First-principles data

Task: estimate the optB88-vdW result for Cs4Li2Na2SeTe3 (Fmm2) (remark: doubtful: it includes the strain energy of another functional's geometry).
Answer: E_mix (ref. Cs2NaLiTe2 and Cs2NaLiSe2, both P-4m2) 7.121 meV atom⁻¹

Q: What does HSE06 give for Cs4Li2Na2Se3Te (Fmm2) (remark: doubtful: it includes the strain energy of another functional's geometry)?
A: The E_mix (ref. Cs2NaLiTe2 and Cs2NaLiSe2, both P-4m2) is 8.751 meV atom⁻¹.